According to r2SCAN+U, V4Mn3NdO12 (Im-3, #204) has a theoretical density of 5.63 g cm⁻³ and a formation energy ΔEcp relative to the most competing phases of 28 meV per atom.